Computed values

HCO_ad on the ruthenium (0001) facet already bearing Cp ligands at a surface density of 1.3 nm⁻², slab cell with a surface area of 1.59 nm² by r2SCAN+rVV10//rev-vdW-DF2 (remark: the same calculation in rev-vdW-DF2 missed its lab check on clean surfaces; an adsorbed state may be short-lived) -> reaction energy to form it from the gases CH4, H2O and H2 1.24 eV
amorphous Ga-Zn oxide (Ga:Zn = 2:1), O atom (bonded to 1 Ga and 3 Zn; to 1 Ga and 2 Zn without the defect; 2.87 Å from the defect) at interstitial H (charge -1; as H on metal; nearest metals Ga at 1.6 Å, Zn at 1.8 Å, Ga at 2.9 Å, Ga at 3.2 Å and Zn at 3.2 Å) by DFT (r2SCAN) (remark: such values missed their lab check; a learned potential made the glass; usually not the lowest form at this charge; the sign means little, as η is near 1) -> ¹⁷O quadrupole coupling C_Q (eQV_zz/h) 3.10 MHz, quadrupolar asymmetry 0.99
reaction CO* → C* + O* on Si-terminated ZrSi2(021) (axes c < a < b) by RPBE//rev-vdW-DF2 (remark: not checked against measurements) -> energy change of the surface reaction, each species adsorbed on its own -1.42 eV
ferroelectric Pca2_1 ZrO2(111) film sandwiched between Ru(0001) electrodes under short-circuit conditions, 6 cation planes thick, hcp Ru strained to fit the film, abrupt single-domain model, polarization counted from cubic fluorite, with 1/2 N added for each outermost cation at its top interface, polarized away from the top interface, at the interface that the polarization points away from by r2SCAN+rVV10 (remark: not checked against measurements) -> density of atomic contacts across the interface between film-side Zr and electrode-side Ru 26.3 per nm², shortest Zr(film)–Ru(electrode) distance 3.07 Å, mean interfacial bond length between film Zr and electrode Ru 3.52 Å
clean Ta(110), W atom (in Cl3W; bonded to 3 Cl, and to 4 Ta of the surface) of the adsorbed product of the step WCl4* → WCl3* + Cl* (earlier: WCl5 dissociates at its bond to Cl), θ = 0.81 nm⁻² by RPBE ΔSCF on r2SCAN+rVV10 geometries (remark: its lab check passed, but had no case like this; its calibration, in a metal, may not carry over; the product may have lower forms; less sure for a transition metal in a compound) -> W 4f7/2 BE (vs. E_F, one-point calibration to experiment) 30.85 eV
InGaZnO4 quenched into the amorphous state at 3 K ps⁻¹, Ga atom (with a share of the trapped electrons; neighbours O at 1.88, 1.89 and 1.92 Å; nearest metal Ga at 2.60 Å; 1.68 Å from the defect) at an O vacancy with one H 3.7 Å away (charge -1; as H on metal; the missing O was bonded to 1 In, 1 Ga and 2 Zn; the metals nearest to the vacant site are Ga at 1.2 Å, Ga at 1.7 Å, Ga at 2.8 Å, Zn at 3.0 Å and In at 3.3 Å) by LAK on r2SCAN geometries (remark: such values missed their lab check; a learned potential made the glass; it may ionize in a larger cell; metals trap two of the electrons, and in HSE06 such forms are almost never as stable as charge +1) -> ⁷¹Ga NMR quadrupolar coupling parameter C_Q -21.1 MHz, quadrupolar asymmetry 0.48
clean m-HfO2(-111), surface O atom (bonded to 2 Hf, and to Ge of the adsorbate; 0.1 Å above the adsorbate-free surface's top heavy atom) beside reacted GeCl4 (split into Cl3Ge (on Hf and O) and Cl (on Hf)), θ = 0.76 nm⁻² by r2SCAN on r2SCAN+rVV10 geometries (remark: other products may be lower) -> ground-state q_Bader(O) -1.27 e, final-state Bader charge of O, including the core-hole charge -0.78 e
reactant complex of the gas-phase oxidative addition Ru(tmm)(CO)2 + Cl2 → Ru(tmm)Cl2(CO)2, singlet; tmm: trimethylenemethane by PBE0-D3(BJ)//ωB97X-D3(BJ) (remark: not checked against measurements) -> relative enthalpy at 298 K (vs. separated reactants) -74.3 kJ mol⁻¹
HN(CH3)2 adsorbed on Sc/Si-terminated ScSi(010) (axes c < a < b) by optB88-vdW//rev-vdW-DF2 (remark: the same calculation in rev-vdW-DF2 missed its lab check on binding energies) -> ΔG_ads (harmonic approximation, 200 °C, 10 Pa) -0.02 eV, ΔG_ads (harmonic approximation, 300 °C, 10 Pa) 0.22 eV, ΔG_ads (harmonic approximation, 400 °C, 10 Pa) 0.46 eV
Si0.5Ge0.5(100)-(2 × 1) with singly H-capped dimer atoms and 4.9 × 10¹⁴ cm⁻² of H replaced by F, recoil ejection of SiF2 from the surface, outward momentum normal to the surface imparted to the entire SiF2 moiety, attached via 2 Si–Si bonds with its Si lying 3.01 Å beneath the topmost atom, 1.22 nm² simulation cell, 0 K by HSE06 on r2SCAN geometries (remark: not checked against measurements) -> rigid separation energy of neutral SiF2 from the surface (no atoms relaxed) 3.61 eV
SiC (space group F-43m, cubic), sheared along [1-10] on (110), cell otherwise free to relax by DFT (r2SCAN) -> bond distance r_Si–C (bond with the largest elongation, shear strain 17.5%) 1.897 Å, bond distance r_Si–C (bond with the largest elongation, shear strain 21%) 1.901 Å, bond distance r_Si–C (bond with the largest elongation, shear strain 24.5%) 1.906 Å, bond distance r_Si–C (bond with the largest elongation, shear strain 28%) 1.912 Å, bond distance r_Si–C (bond with the largest elongation, shear strain 31.5%) 1.919 Å, bond distance r_Si–C (bond with the largest elongation, shear strain 35%) 1.927 Å
the reaction Al(C2H5)* + H* → Al* + C2H6* on Al-terminated D023-ZrAl3(110) by RPBE//rev-vdW-DF2 -> energy barrier measured from the isolated adsorbed reactants 1.84 eV
antipolar Pbca Hf0.5Zr0.5O2 (211) slab in vacuum (5 cation layers), indexed with a = 10.0 Å, b = 5.2 Å, c = 5.1 Å, Hf and Zr on alternating planes, each surface with 4 × (2 F in place of one O) per 90 Å² by r2SCAN+rVV10 (remark: not checked against measurements) -> surface energy (mean of both faces, relative to the crystal and free HF and H2O at 0 K) -0.06 J m-2, E_rel w.r.t. bulk monoclinic P21/c, HF(g) and H2O(g) at 0 K 4.4 meV per cation, energy of the parent bulk crystal relative to the bulk monoclinic (P21/c) phase 21.6 meV per cation, substitution energy per O replaced with 2 F, relative to the clean slab, with HF as reactant and H2O as by-product (negative if exothermic) -2.280 eV, absolute vacuum-level difference between the two surfaces 0.07 eV, ΔIP vs. bare film (bulk VBM reference, mean of both surfaces) 0.82 eV
α-cristobalite SiO2(101) with 4.9 single silanols per nm², reaction O-Si(SiCl3)Cl2* + glycol → O-Si(SiCl3)Cl(OCH2CH2OH)* + HCl (co-reactant's ligand exchange; following O-H* + Si2Cl6 → O-Si(SiCl3)Cl2* + HCl; the grafted Si is bonded to one O of the surface; SiCl3 = trichlorosilyl), 1.63 nm² cell by HSE06-D3(BJ)//r2SCAN+rVV10 with a ωB97M-V cluster correction (remark: not checked against measurements) -> pre-reaction adsorption energy (negative = energetically favorable) -0.99 eV, ΔE_rxn (separated reactants → separated products) -0.39 eV, ΔE_rxn from separated reactants to products still adsorbed on the surface -0.86 eV, ΔE_des (gaseous product) 0.46 eV
amorphous In-Ga-O with In:Ga = 1:2, interstitial H (charge -1) by DFT (r2SCAN) (remark: not checked against measurements; a learned potential made the glass; with the core hole its sign may differ; some sites include a lasting rearrangement of the glass; most sites probably have a lower form) -> site-to-site 1σ variation in the initial-state O 1s CLS for 32 sites, each an average over O within 4 Å of the defect, relative to the same atoms without the defect 0.10 eV
amorphous In-Ga-O with In:Ga = 2:1, O atom (bonded to 3 In and 1 Ga; 3.56 Å from the defect) at an O vacancy (charge 0; the missing O was bonded to 4 In; nearest metals In at 1.8 Å, In at 2.1 Å, In at 2.3 Å, In at 2.7 Å and Ga at 3.7 Å) by HSE06 on r2SCAN geometries (remark: such values missed their lab check; a learned potential made the glass) -> ¹⁷O quadrupole coupling C_Q (eQV_zz/h) -2.70 MHz
the reaction AlH2(acac)* → AlH(acac)* + H* on Al/Cu-terminated η2-CuAl(001) (axes b < c < a), acac: acetylacetonate by r2SCAN+rVV10//rev-vdW-DF2 (remark: this method puts whole depositions too far uphill) -> energy change of the surface reaction, each species adsorbed on its own 0.12 eV
SiO2 on the {0001} faces of 4H-SiC (structural model 3), Si atom (bonded to 2 O at 1.64 to 1.67 Å, 1 C at 1.94 Å and 1 Si at 2.50 Å; 1.4 Å from the defect's centre; 1.3 Å into the amorphous SiO2 from the interface at the C face (000-1) of 4H-SiC) at an O vacancy (charge 0; 1.7 Å into the amorphous SiO2 from the interface at the C face (000-1) of 4H-SiC) in a stack by r2SCAN ΔSCF on HSE06 geometries (remark: atoms' shifts narrowly missed their lab check; one small model of the interface; the frozen core made Si's shifts 12% too large in test molecules; includes this model's interface dipole) -> Si 2p core-level shift relative to the mean binding energy inside defect-free 4H-SiC 1.34 eV
MoSi2 deposited by thermal ALD (Mo(CO)6 pulse, then SiH3Cl pulse) on Mo/Si-terminated tetragonal MoSi2(110), doses: 10 Pa for 2 s then 100 Pa for 10 s, with 5 s purges by a mean-field microkinetic model on optB88-vdW//rev-vdW-DF2 (worse than guessing on published processes) (remark: this model missed its lab check; growth from the precursor alone may be false; the model has no sink for the precursor's carbon, so any that stays limits growth; some by-products' volatility is assumed; unlimited, CVD-like growth from an endless supply of gas, with solid C favoured; the precursor alone deposits more if its residues can form a compound; not yet steady) -> net Mo deposition per ALD cycle at 300 °C 5.5 atoms/nm², net Si deposition per ALD cycle at 300 °C 11 atoms/nm²
amorphous GeSe2, one CO2 molecule, at one cell's lowest site, centred 3.14 Å from the nearest atom of the undisturbed glass, closest contact C to Se 3.28 Å by PBE0-D3(BJ) on r2SCAN+rVV10 geometries (remark: not checked against measurements; a learned potential made the glass) -> incorporation energy E_inc (free-gas reference, negative means bound) -0.40 eV
N3≡Ga• dangling bond near the SiO2/Al0.25Ga0.75N polar-face interfaces, 0.6 Å into the Al0.25Ga0.75N from interface 1, the metal face, (0001), of Al0.25Ga0.75N against SiO2, total charge 0, reaction: among the atoms of Ga• + HF, a step that breaks F-H and forms Al-F and O-H by HISS (remark: one path at one site in one model; a more direct path may be much lower; an end point may not be fully relaxed; more than one step, with one saddle converged; no saddle lies above both ends; not checked against measurements) -> apparent reaction barrier measured from the isolated neutral dangling bond and gaseous HF -0.49 eV
splitting of Ta(CH3)3Cl2* into Ta(CH3)2Cl2* and CH3* on the aluminum-terminated (110) face of Al3Ta already carrying 17.9 adsorbed tantalum atoms per square nanometer, slab cell with a surface area of 1.4 nm² by harmonic transition-state theory on r2SCAN+rVV10//rev-vdW-DF2 (remark: the same calculation in rev-vdW-DF2 missed its lab check on clean surfaces' barriers; it may split as it lands; may be too fast, as any rise to the separated fragments isn't counted; DFT didn't follow the whole path; further bonds break past the saddle) -> log10(k_f/s⁻¹) at 200 °C 9.2, log10(k_f/s⁻¹) at 300 °C 9.8, log10(k_f/s⁻¹) at 400 °C 10.2
Ge(100) 2×1 with both atoms of every dimer bearing one H, after 2.3 HCl per nm² have adsorbed, 1.28 nm² slab cell by r2SCAN+rVV10 (remark: a rebuilt layer, which a real surface needn't reach) -> mean Bader charge on the unmodified surface, lifted Ge bonded to 1 added H 0.31 e, average Bader charge after modification on lifted surface Ge bonded to 1 added H 0.67 e, initial (pre-modification) average length of the surviving Ge–Ge back bonds of a lifted surface Ge that gains 1 H from the added atoms 2.495 Å, Ge–Ge distance following modification, averaged over the intact back bonds of a lifted surface Ge carrying 1 added H 2.418 Å
zinc-blende GaP (space group F-43m), Zn on Ga's site next to Zn on Ga's site, charge -1, spin 1/2, about C2v symmetry, nucleus: Ga with 4 P at 2.34 to 2.37 Å, 4.5 Å from the atom with the most spin, mean of 4 alike by DD-PBE0 on HSE06 geometries (remark: probably depends on the cell's size; the isotropic part lacks core polarization) -> ⁶⁹Ga isotropic hyperfine coupling -15.5 MHz, ⁶⁹Ga anisotropic hyperfine parameter b (A∥ = a + 2b) -0.49 MHz
H interstitial defect in the vicinity of the orthorhombic Hf0.5Zr0.5O2(100)/a-Al2O3 interface, site 6.5 Å deep in the orthorhombic Hf0.5Zr0.5O2 from interface 1, bound to 1 O (charge +1) or to 1 Hf + 1 Zr (charge -1) by DFT (r2SCAN) (remark: one site in one model; a metastable level in HSE06; the H stays a proton, with its electrons on the stack's own atoms; its depth differs with its charge; the same calculation in HSE06 missed its lab check) -> trap level E_t(0/-1) referenced to E_V of orthorhombic Hf0.5Zr0.5O2 1.94 eV
amorphous In-Ga-Zn-O (In:Ga:Zn = 2:3:1), Ga atom (neighbours O at 1.86, 1.90, 1.91 and 1.99 Å; H at 1.63 Å; nearest metal Ga at 3.00 Å; 1.63 Å from the defect) at an O vacancy with one H 2.9 Å away (charge -1; as H on metal; the missing O was bonded to 2 In and 2 Ga; the metals nearest to the vacant site are Zn at 0.9 Å, In at 2.2 Å, In at 2.4 Å, Ga at 2.6 Å and Zn at 3.4 Å) by DFT (r2SCAN) (remark: such values missed their lab check; a learned potential made the glass; metals trap two of the electrons, and in HSE06 such forms are almost never as stable as charge +1) -> ⁷¹Ga NMR quadrupolar coupling parameter C_Q 10.7 MHz, quadrupolar asymmetry 0.84
C (space group Fd-3m, cubic), gallium on a lattice site, charge +1, spin 1, about C3v symmetry, nucleus: C with 4 C at 1.53 to 1.54 Å, 3.73 Å from the atom with the most spin, mean of 6 alike by DD-PBE0 on HSE06 geometries (remark: probably depends on the cell's size) -> ¹³C isotropic hyperfine parameter a_iso 1.11 MHz, ¹³C anisotropic hyperfine parameter b (A∥ = a + 2b) 0.93 MHz, net unpaired spin inside the atomic Voronoi polyhedron 0.011 electrons
hydroxylated monoclinic ZrO2 (-111) facet with 4.5 μ-OH groups per nm², C atom (bonded to 3 H and C) of intact adsorbed MeCHO, θ = 0.75 nm⁻² by r2SCAN ΔSCF on r2SCAN+rVV10 geometries (remark: its lab check passed, but had no case like this; a bond of the surface opens) -> C 1s core ionization energy (relative to the vacuum level of the surface with no adsorbate, calibrated using one experimental peak) 289.90 eV
free-standing (111) slab of monoclinic (P21/c) Hf0.5Zr0.5O2 with 6 cation layers, Hf and Zr in alternate planes, bare, doped with 1 Ti for Hf per 49 Å² cell, dopants in the middle layers by r2SCAN+rVV10 (remark: not checked against measurements; the k-mesh can miss a band edge) -> ionisation energy I measured to the upper of the slab's two vacuum levels 7.18 eV, depth of the valence band maximum below the lower of the two surface vacuum levels 6.95 eV, electron affinity (E_vac − E_C), higher-E_vac face 3.97 eV, electron affinity χ at the face with the lower vacuum level 3.74 eV, calculated VBM–CBM gap (counting any surface states) 3.21 eV
amorphous-phase Sc2O3, one Kr atom, at one cell's bottleneck, in a ring of 5 Sc and 5 O atoms, centred 1.29 Å from the nearest atom of the undisturbed glass, closest contact Kr to O 2.54 Å by transition-state theory on r2SCAN+rVV10 (remark: not checked against measurements; a learned potential made the glass; bonds of the glass change; a lower path may be missing; uncertain by an order of magnitude or more; a real film may be far more permeable) -> log10 of that cell's dilute-gas permeability in mol/(m s Pa) at 25 °C -113.8, log10 of that cell's dilute-gas permeability in mol/(m s Pa) at 200 °C -77.0, log10 of that cell's dilute-gas permeability in mol/(m s Pa) at 400 °C -58.4
protonolysis reaction SiCl(CH3)(NH2)2(g) + NH3(g) → SiCl(NH2)3(g) + CH4(g) by CCSD(T)//ωB97X-D3(BJ) (remark: the same calculation in ωB97M-V missed its lab check on activation energies) -> ΔH‡(298 K) relative to separated reactants on the singlet surface 161.7 kJ mol⁻¹
reaction AlH3(N(CH3)3)* → AlH2(N(CH3)3)* + H* on Al-terminated θ-CuAl2(001) precovered with 2.2 Me-amd per nm², 1.83 nm² cell, Me-amd: N,N'-dimethylacetamidinate by harmonic transition-state theory on optB88-vdW//rev-vdW-DF2 (remark: the same calculation in rev-vdW-DF2 missed its lab check on clean surfaces' barriers; the layer has a lower arrangement that the search missed; the layer rearranges into a higher form than its reference, and a lower one may exist; may be too fast, as any rise to the separated fragments isn't counted) -> log10(k_f/s⁻¹) at 200 °C 3.6, log10(k_f/s⁻¹) at 300 °C 5.4, log10(k_f/s⁻¹) at 400 °C 6.6, log10 of the unblocked reaction probability per gas-surface encounter at 300 °C (no blocking by the layer) -1.9